r²SCAN+rVV10 predicts that an isolated TiO₂(101) slab of 6 cation layers cleaved from bulk anatase (I41/amd) (2×1 cell, bare, 2 La on Ti sites and 1 O vacancy per 39 Å² cell, dopants in the middle layers) (remark: not checked against measurements) has a solution energy (taking up hexagonal La2O3 and giving off rutile TiO2) of 0.514 eV per La and an abs. change in face-to-face E_vac offset (doped vs. undoped) of 0.58 eV.
harmonic transition-state theory on rev-vdW-DF2 predicts that H* transfer to an acac ligand of Ir(acac)2* giving Ir(acac)* + Hacac* on Ir(100) (Hacac: acetylacetone (enol), acac: acetylacetonate) (remark: this method missed its lab check on barriers; the saddle is only one stage's, and another may be higher; the barrier may be far too high, as the path may not begin at the reactant's lowest pose; DFT didn't follow the whole path; the saddle is mainly another motion than the bond's breaking) has a lg(k_f/s⁻¹) at 200 °C, site-normalised, unit coverages of -9.9, a lg(k_f/s⁻¹) at 300 °C, site-normalised, unit coverages of -6.0, a lg(k_f/s⁻¹) at 400 °C, site-normalised, unit coverages of -3.2 and a base-10 logarithm of the per-site reverse rate constant in s⁻¹ at 300 °C and unit coverages of -6.0.
TASK predicts that N-vacancy defect near the interface between HfO₂ and GaN(0001) (3.5 Å inside GaN from its N-polar (0001̄) interface with HfO₂ (interface 2), bonded to 4 Ga) (remark: one site in one model; the same calculation in HSE06 missed its lab check) has a Fermi level position above the GaN VBM where the stable charge state changes between +3 and +1 of 0.24 eV and a Fermi level position above the GaN VBM where the stable charge state changes between +1 and -1 of 2.65 eV.
PBEsol on rescaled r²SCAN geometries predicts that an additional C atom in a-W₃₆Si₁₄N₅₀ (in one cell, at the most stable site, with nearby atoms Si 1.88, W 2.07, W 2.16, W 2.16, W 2.26 Å away, without zero-point energy) (remark: not checked against measurements; a cell of the glass isn't fully settled; a most stable site has a host atom moved to another place, and a lower one may have been missed; a learned potential made the glass) has a per-atom solution energy at the ground-state site, relative to diamond of -0.12 eV.
HSE06 on r²SCAN geometries predicts that heavily silicon-doped AlN (P63mc, 2.78% of the aluminum replaced, 1.3×10²¹ dopant atoms/cm³) (periodic neutral doping, host r2SCAN lattice, single mirror plane at the site, without spin-orbit coupling) (remark: not checked against measurements) has a computed bandgap of the undoped material of 5.582 eV.
HSE06-D3(BJ)//r²SCAN+rVV10 predicts that the etch step ClF3(g) → ClF2 (near the surface, with no covalent bond to it) + F (on 1 Se), where the ClF2 is held as an anion (ClF3 breaking its Cl-F bond) on monolayer MoSe2 (in-plane cell area of 1.51 nm²) (remark: not checked against measurements) has an E_act (adsorbed reactants → TS) of 0.41 eV, an E_TS (relative to separated reactants) of 0.07 eV and an E_a,rev of 0.93 eV.
r²SCAN+rVV10//rev-vdW-DF2 predicts that the elementary step CH₃CH₂I* ⟶ CH₂CH₂I* + H* on a Rh(111) surface precovered with hexafluoroacetylacetonate at 1.3 nm⁻² (1.57 nm² cell, hfac: hexafluoroacetylacetonate) (remark: the same calculation in rev-vdW-DF2 missed its lab check on clean surfaces' barriers; the slab's lower magnetic state isn't used; further bonds break past the saddle) has an activation energy from the adsorbed reactant of 0.75 eV.
rev-vdW-DF2 predicts that the band of the Si-O stretch of OH bonded to Hf and Si (one mode per cell) at the reacting site after the step O-H* + HfCl4 → O-HfCl3* + HCl on α-cristobalite SiO₂(101) slab bearing 4.9 single silanols (≡Si-OH) per square nanometer of surface (simulation cell of 1.6 nm²) (remark: such values missed their lab check in r2SCAN+rVV10; the product may have lower forms; less sure, as it couples to atoms that were held) has an ω_harm of 799 cm^-1.